[r2SCAN+D3(BJ)] Ba4BrSbTe2 (space group I4/mmm): hole effective mass (harmonic mean over directions) = 0.407 m0
[DFT-PBEsol] NiTaTi2 (space group P4/mmm), with the lattice vectors of Ti2MoNi: density of states within about 0.2 eV of the Fermi energy = 1.085 states/eV per atom, mean Fermi speed = 3.426 10⁵ m/s
[DFT (r2SCAN)] InScCu2O2Te2 (space group P4mm): cell length a = 3.860 angstrom, unit-cell edge length c = 9.555 angstrom, volumetric mass density = 6.697 g/cm3, average distance from each atom to its closest neighbor = 2.369 angstrom, min. Te–1NN distance = 2.602 angstrom, d_max from Te to its first coordination shell = 2.640 angstrom
[DFT-PBEsol] AlGa5N6 (space group Cmmm): frequency of the lowest Γ-point optical mode (negative values denote imaginary frequencies) = 154.4 cm-1, mean clamped-ion dielectric constant = 7.625, long-wavelength index of refraction (isotropic average) = 2.761
[HISS] Ti8Pd (space group I4/mmm): computed E_gap = 0.00 eV
[r2SCAN+D3(BJ)] CaHe2TiF6 (space group Fm-3m) (remark: without LO-TO splitting): highest phonon wavenumber at q = 0 (without LO–TO splitting) = 657 cm-1
[PBEsol+DMFT] TaV2CN2 (space group Cm), on the lattice of TaNb2CN2: maximum PM-phase persistent d-shell moment = 0.382 μ_B, highest instantaneous on-site magnetic moment of the d electrons = 1.761 μ_B, m*/m_band = 1.332
[DFT (r2SCAN)] Hf3N (space group P6322): heat of formation = -1.05 eV per atom